HfTi₃N₄ (P4/mmm, No. 123), (110) surface, film thickness 8.7 Å; DFT (PBE); calculated VBM–CBM gap 0.00 eV